Calculated properties

gaseous IF4, name: iodine tetrafluoride; ωB97X-D3(BJ); distance from central I to ligand F: 1.918 Å; θ_min(F–I–F): 89 °; θ_max(F–I–F): 162 °